- Al1 Pt1 (space group P2$_1$3, No. 198), rearranged defect that replaces one Al with N: DFT (r2SCAN) displacement of the N atom from the nearest ideal Pt lattice site 1.01 Å